According to HISS, CuHf (space group No. 129) has an average DOS within approximately ±0.2 eV of the Fermi level of 0.413 states/eV per atom, an average Fermi velocity of 5.266 10⁵ m/s, a Voigt–Reuss–Hill shear modulus of 63.89 GPa, an isotropic Young's modulus in the Voigt–Reuss–Hill (VRH) scheme of 164.7 GPa, an elastic constant C11 of 201.4 GPa and an elastic constant C12 of 81.17 GPa.
At the PET-OMat-S (machine-learned potential) level, CInNb2 (space group No. 160) shows a minimum optical phonon frequency ω_min at the Γ point (imaginary modes negative) of 85.51 1/cm.
At the optPBE-vdW level, Al2Hf3Zn (space group No. 123) shows an E_f of -0.3 eV/atom.
At the PBEsol+D3(BJ)-ATM level, Cu2ZnBr4 (space group P-42m) shows a bulk modulus of 34 GPa.